Calculated properties

[SCAN] Y₆TaNbO₁₄ in C2/m, monoclinic (remark: doubtful: it includes the strain energy of another functional's geometry): energy of mixing ΔE_mix (reference states: Y₃TaO₇ and Y₃NbO₇, both in space group Cmcm) = 0.045 meV per atom